First-principles data

r²SCAN run on non-crystalline In–Ga–Zn oxide with [In]:[Ga]:[Zn] = 10:1:1, H atom (of a hydroxyl; nearest O at 0.968 and 2.57 Å; its O has Zn at 2.02 Å (which has 4 O), In at 2.31 Å (6 O), In at 2.33 Å (6 O)) at an O vacancy holding two H (charge +2; as one H on metal and a hydroxyl; the missing O was bonded to 2 Ga and 1 Zn; nearest metals Ga at 1.8 Å, Zn at 1.9 Å, Ga at 2.8 Å, Ga at 3.2 Å and In at 3.5 Å) (remark: such values missed their lab check, which had only other elements; a learned potential made the glass) finished: quadrupolar coupling C_Q(²H) = 0.297 MHz, η_Q = 0.02
r²SCAN+rVV10 run on bulk MnCl2 crystal (space group R-3m), etch reaction MnCl2(s) + CF3COOH(g) → MnCl(CF3COO)(g) + HCl(g) finished: energy change of the overall reaction per etched atom = 2.50 eV
one-shot HSE06 on r²SCAN+rVV10 orbitals and geometries run on t-Hf0.5Zr0.5O2 (100) slab in vacuum (P42/nmc, 8 cation layers), indexed using lattice parameters 3.6, 3.6 and 5.2 Å, alternating planes of hafnium and zirconium, uptake of 1 H2O per 37 Å² cell on each face (remark: not checked against measurements; the bare film is only metastable; it may have no barrier to the lower form; sensitive to the arrangement of H; only metastable) finished: ionisation energy minus that of the adsorbate-free film (taken from the bulk valence band edge, mean of both sides) = -0.44 eV
r²SCAN+rVV10//rev-vdW-DF2 run on Si3H8* → SiH3SiHSiH3* + H* over RuSi(110) in the CsCl structure type, Ru/Si-terminated, carrying 2.1 TMM/nm², 0.97 nm² cell, tmm: trimethylenemethane (remark: the same calculation in rev-vdW-DF2 missed its lab check on clean surfaces' barriers; the barrier may be far too high, as the path may not begin at the reactant's lowest pose) finished: transition-state energy relative to the gas-phase reactant = -2.44 eV
binary-encounter-Bethe (BEB) theory on G0W0 levels//ωB97X-D3(BJ) run on gaseous Sb(CF3), name: (trifluoromethyl)antimony (remark: not checked against measurements) finished: 70 eV total electron ionisation (EI) cross-section = 9.14 Å², 100 eV total electron ionisation (EI) cross-section = 9.19 Å², 200 eV total electron ionisation (EI) cross-section = 7.75 Å², 500 eV total electron ionisation (EI) cross-section = 4.84 Å², 1000 eV total electron ionisation (EI) cross-section = 3.02 Å²
r²SCAN+rVV10 run on one H2O molecule interacting with a free-standing graphene sheet with a naphthalene-shaped ten-atom vacancy whose 8 edge atoms are each bonded to one H atom, permeation TS finished: pore widening, taken as the average in-plane shift of the nearest atoms away from the guest = 0.07 Å
HSE06 ΔSCF on r²SCAN+rVV10 geometries run on hydroxylated wurtzite ZnO(0001) (5.6 bridging OH/nm²), surface Zn atom (bonded to 3 O, and to Br of the adsorbate; 1.1 Å below the adsorbate-free surface's top heavy atom; one of 2 alike) beside the adsorbed product of the step O-H* + SnBr4 → O-SnBr3* + HBr, adsorbed at an areal density of 0.92/nm² (remark: its lab check passed, but had no case like this; the slab has an unscreened polarization field; the slab's own field lowers the top's lines by roughly 0.2 eV against the substrate's; the product may have lower forms) finished: XPS chemical shift of Zn 2p3/2 from the substrate component = 0.51 eV
r²SCAN+rVV10 run on single Mn adatom on Cu(111) with both in-plane lattice constants reduced by 1.5% finished: nearest-neighbor Cu distance at the saddle point of the minimum-barrier hop = 2.41 Å, z_TS − z_top(clean) for the lowest-barrier hop = 1.95 Å, net Bader charge at the saddle point of the lowest-energy hopping path = 0.60 e, unsigned Hirshfeld spin moment of the adatom in the transition state for the easiest hop = 4.87 Bohr magnetons
r²SCAN on r²SCAN+rVV10 geometries run on bare, unpassivated (-111) surface of the monoclinic polymorph of ZrO2, O atom (bonded to C, and to Zr of the surface) of intact adsorbed EtCOOH, adsorbed at an areal density of 0.75/nm² (remark: at best metastable, as a reacted form is lower; a bond of the surface opens) finished: initial-state Bader charge of O (no core hole) = -1.28 e, final-state partial charge on O from Bader analysis, including the charge of the core hole = -0.74 e, ΔN_Bader of the adsorbate (core-hole state minus ground state, overestimates charge transfer) = 0.33
LAK on r²SCAN geometries run on non-crystalline In–Ga–Zn oxide with [In]:[Ga]:[Zn] = 1:4:1, O atom (bonded to 1 In, 1 Ga and 1 Zn; 2.84 Å from the defect) at an O vacancy holding one H (charge +1; as H on metal; the missing O was bonded to 3 Ga and 1 Zn; nearest metals Ga at 1.8 Å, Ga at 2.0 Å, Ga at 2.4 Å, Zn at 2.6 Å and Ga at 3.6 Å) (remark: such values missed their lab check; a learned potential made the glass) finished: ¹⁷O quadrupolar coupling constant C_Q = 4.82 MHz
rev-vdW-DF2 run on reaction HfCpCl3* → Hf(cyclo[CCHCHCHCH])Cl3* + H* on Si-terminated HfSi(210) (axes b < c < a) (remark: this method missed its lab check; the barrier may be too low, as DFT didn't follow the whole path) finished: transition-state energy relative to the adsorbed reactant = 0.96 eV, transition-state energy relative to the gas-phase reactant = -1.42 eV
ωB97X-D3(BJ) run on gaseous Ta(N(CH3)2)4(OSiH3) finished: dipole moment μ = 2.58 D